vdW-DF-cx predicts that RbLiSnO₂ (C2/m, #12) has a formation energy per atom of -1.59 eV/atom. r²SCAN+rVV10, from the Fermi surface gives LaCuSb₂ (Cmcm, #63) a mean free-carrier plasma frequency ωpl of 4.38 eV. AMSET in r²SCAN with spin-orbit coupling predicts that LaHI₂ (P6₃/mmc, #194) (temperature: 300, carriers: holes, doping: 19) has an AMSET thermopower at 300 K for 10¹⁹ cm⁻³ hole doping of 437 μV K⁻¹. r2SCAN gives β-K2SO4-type cesium selenate an ε_elec from r2SCAN of 2.57. r2SCAN gives LiTl₂ScCl₆ (R3̄, #148) a formation energy per atom of -1.91 eV/atom. r2SCAN gives sodium trithiophosphate (Na₃POS₃) (Cmc2₁, #36) a density of 2.17 g/cc, an E_hull (compound itself excluded from the hull) of -11 meV atom⁻¹ and a cohesive energy Ec of 3.70 eV/atom. r2SCAN predicts that Ba₂Mg₄Cu₁₁ (P3̄m1, #164) has a calculated band-gap energy of 0.00 eV. r²SCAN+rVV10 gives Li₂Hg₂Te₃ (Imm2, #44) a formation energy per atom of -0.56 eV/atom. r2SCAN gives strontium hafnium sulfide (SrHfS₃) (Pnma, #62) an ε_elec from r2SCAN of 6.53. r2SCAN predicts that Ac3GaN (Pnma) has an E_hull (compound itself excluded from the hull) of -6 meV atom⁻¹ and an electronic density of states at the Fermi level N(EF) of 0.73 per eV per atom. r2SCAN gives sodium antimonite (NaSbO₂) (P2₁, #4) a density of 4.65 g/cc and an E_hull (compound itself excluded from the hull) of 32 meV atom⁻¹. HSE06+D3 predicts that tin diselenide (SnSe₂) (R3̄m, #166) has a net magnetization of 0.00 μB per atom.